Formula & Symmetry & Theory & Remark & ΔH_mix relative to TaNbAs₄ (Cm) and TaNbP₄ (Cm) [meV atom⁻¹] \\
\hline
triclinic TaNbAsP₃ & P1 & rev-vdW-DF2 & doubtful: it includes the strain energy of another functional's geometry & 9.424 \\